First-principles data

1. amorphous InGaZnO4, In atom (bonded to 5 O and 1 H; to 5 O without the defect; 2.03 Å from the defect) at an O vacancy holding one H (charge +1; as H on metal; the missing O was bonded to 3 In; nearest metals In at 2.0 Å, In at 2.1 Å, In at 2.3 Å, Zn at 3.1 Å and In at 3.1 Å): HSE06 on r2SCAN geometries (remark: such values missed their lab check, which had only other elements; a learned potential made the glass) ¹¹⁵In quadrupolar coupling constant C_Q -209 MHz